Calculated properties

When Nb5Si4 (space group Cmce, orthorhombic) is calculated with r2SCAN meta-GGA, the net magnetization is 0.0 μB/atom.